HSE06 ΔSCF on r2SCAN geometries run on a-In–Ga–Zn–O with cation ratio In:Ga:Zn = 2:1:2, Ga atom (with a share of the trapped electrons; neighbours O at 1.86, 1.87 and 1.96 Å; nearest metal Zn at 2.47 Å; 4.33 Å from the defect) at an O vacancy holding one H (charge -1; as H on metal; the missing O was bonded to 2 In and 2 Zn; nearest metals Zn at 2.0 Å, In at 2.1 Å, In at 2.3 Å, Zn at 2.4 Å and Ga at 2.7 Å) (remark: not checked against measurements; a learned potential made the glass; it may ionize in a larger cell; metals trap two of the electrons, and in HSE06 such forms are almost never as stable as charge +1; without the cell's charged background, about 0.2 eV higher per unit of positive charge) finished: E_B(Ga 2p) − ⟨E_B(Ga 2p, defect-free film)⟩ = -0.65 eV
RPBE + transition-state theory with a kT/h prefactor run on threefold-coordinated Si with two C and one N neighbours and an unpaired dangling bond, near the nitrided SiO2/4H-SiC(11-20) interface, 0.6 Å into the 4H-SiC from interface 1, total charge 0, reaction: Si-H → bare Si + H in a nearby bond (remark: one path at one site in one model; the bonds that change differ from those named; the same calculation in HSE06 missed its lab check) finished: lg(k_f/s⁻¹), ZPE-corrected, at 125 °C = -24.9, lg(k_f/s⁻¹), ZPE-corrected, at 400 °C = -9.2, decadic logarithm of the ZPVE-corrected rate constant of the reverse reaction in s⁻¹ at 125 °C = 7.6, decadic logarithm of the ZPVE-corrected rate constant of the reverse reaction in s⁻¹ at 400 °C = 10.0
r2SCAN+rVV10 run on free-standing (0001)-cut membrane of corundum-structured Al2O3 (R-3c) comprising 12 cationic layers, indexed on a 4.8 × 4.8 × 13.0 Å cell, bare (remark: not checked against measurements) finished: mean cation q_Bader (cation layer 1 from the surface, two-face average) = 2.48 e, mean cation q_Bader (cation layer 2 from the surface, two-face average) = 2.52 e, mean cation q_Bader (cation layer 3 from the surface, two-face average) = 2.52 e, mean cation q_Bader (cation layer 4 from the surface, two-face average) = 2.52 e, mean cation q_Bader (cation layer 5 from the surface, two-face average) = 2.52 e, mean cation q_Bader (cation layer 6 from the surface, two-face average) = 2.52 e
DFT (r2SCAN) run on monoclinic Al7InN8 (space group No. 8), Mn-on-Al substitution, an ordered alloy, on the 4b site with 4 N neighbours at a mean 1.90 Å finished: nearest-neighbour distance d_NN of Mn (neighbour: N), charge +2 = 1.79 Å, off-centre displacement of the Mn atom at charge +2 = 0.02 Å, nearest-neighbour distance d_NN of Mn (neighbour: N), charge +1 = 1.85 Å, off-centre displacement of the Mn atom at charge +1 = 0.03 Å, nearest-neighbour distance d_NN of Mn (neighbour: N), charge 0 = 1.92 Å, off-centre displacement of the Mn atom at charge 0 = 0.02 Å
DFT (r2SCAN) run on a-In–Ga–Zn–O with cation ratio In:Ga:Zn = 2:1:1, O atom (bonded to 2 In and 2 Zn; 3.89 Å from the defect) at an O vacancy holding two H (charge +2; as one H on metal and a hydroxyl; the missing O was bonded to 4 In; nearest metals In at 2.0 Å, In at 2.3 Å, In at 2.4 Å, In at 2.7 Å and In at 3.6 Å) (remark: such values missed their lab check; a learned potential made the glass) finished: nuclear quadrupole coupling constant C_Q of ¹⁷O = 1.92 MHz, asymmetry parameter η of the electric field gradient tensor = 0.38
harmonic transition-state theory on optB88-vdW//rev-vdW-DF2 run on surface step SiHI3(ads) → SiI3(ads) + H(ads) on CsCl-structured RuSi(110) with mixed Ru/Si termination (remark: the same calculation in rev-vdW-DF2 missed its lab check on barriers; the path may rise further; it probably has a faster way to split; only an estimate, as no saddle converged) finished: log10(k_1/s⁻¹), forward step, T = 200 °C = 10.7, log10(k_1/s⁻¹), forward step, T = 300 °C = 11.1, log10(k_1/s⁻¹), forward step, T = 400 °C = 11.4, log10(k_rev/s⁻¹) at 300 °C, per site at unit coverages = -2.0, log₁₀ of the surface reaction probability per collision from the gas phase at 300 °C = 0.0
transition-state theory on PBEsol run on isolated Rh adatom on Rh(111) with in-surface Ru at a concentration of 1/4 ML (remark: not checked against measurements; the added element's arrangement is assumed) finished: single-path hopping rate in the most favourable direction at 25 °C = 19000 s⁻¹, single-path hopping rate in the most favourable direction at 100 °C = 810000 s⁻¹, single-path hopping rate in the most favourable direction at 250 °C = 5.8e+07 s⁻¹, single-path hopping rate in the most favourable direction at 400 °C = 6.2e+08 s⁻¹
RPBE on rescaled PBEsol geometries run on cubic AlCo (space group No. 221), substrate-free layer, 1.84 nm thick, parallel to the (100) plane, 13 atomic layers, both faces Al-terminated (remark: this method missed its lab check on elements' work functions) finished: work function Φ = 3.58 eV
rev-vdW-DF2//r2SCAN+rVV10 run on OH-terminated amorphous SiO2 (4.1 OH/nm²), reaction O-H* + SiPh(OMe)3 → O-SiPh(OMe)2* + MeOH (first ligand exchange), 1.45 nm² cell (remark: r2SCAN+rVV10 missed its lab check on barriers; one patch of a glass that a learned potential made) finished: energy barrier measured from the adsorbed state = 1.34 eV, ΔE‡ measured from the infinitely separated reactants = -0.04 eV, reverse activation barrier measured from the adsorbed final state = 1.15 eV, effective energy barrier including the desorption step (largest climb from any state to any later state) = 1.34 eV
r2SCAN+rVV10 run on monolayer MoS2 with an adsorbed Mo_2 cluster, lowest flat-lying form finished: minimum Mo–Mo distance within the cluster = 2.03 Å, min. distance to a surface sulfur atom = 2.54 Å, cluster charge by Bader (QTAIM) partitioning = 0.68 e, cluster net spin magnetic moment from Hirshfeld analysis = 0.2 μB, E_adh (vs. isolated cluster at its as-adsorbed geometry, positive if bound) = 1.54 eV
vdW-DF2 run on SiH4 adsorbed on bare β-Mo2N(001), coverage 0.69 per nm², intact (remark: the same calculation in r2SCAN+rVV10 missed its lab check; the surface is metastable, as it has a lower form; at best metastable, as a reacted form is lower in r2SCAN+rVV10) finished: E_ad (negative values indicate attraction to the surface) = -0.17 eV
optB88-vdW//r2SCAN+rVV10 run on clean Mo(110), reaction Mo(NMe2)4 → Mo(NMe2)3* + NMe2* (Mo(NMe2)4 = tetrakis(dimethylamido)molybdenum) at a full inhibitor layer of bis(dimethylamino)dimethylsilane (bound by SiMe2(NMe2)2 → SiC6H17N2* + ½ H2; 2.0 per nm²), less one molecule per cell,, 1.54 nm² cell (remark: not checked against measurements; from a constrained structure, not a true saddle; the inhibitors move aside, over an unknown barrier) finished: transition-state level, with the zero of energy at the separated reactants = -1.42 eV, reaction barrier from the adsorbed state = 0.23 eV, E_TS(inhibited) − E_TS(uninhibited), each at its best site = 2.41 eV